When IrNi₃Ge₂Si₂ (#6) (+1% isotropic strain within the (001) plane) is calculated with PBE, the calculated band gap is 0.0 eV.
We ran PBE+D3(BJ) on the beryllium cadmium zinc telluride BeCd₄Zn₃Te₈ (#6) (+1% isotropic strain within the (100) plane) and found that its calculated band gap is 1.3 eV.
When Pb2HfTiO6 (I4mm) (at 7.5 GPa) is calculated with HSE03, the calculated band gap is 3.3 eV.
We ran HSE06@PBE on the cesium rubidium lead chloride CsRbPb₂Cl₆ (#123) and found that its calculated band gap is 2.5 eV.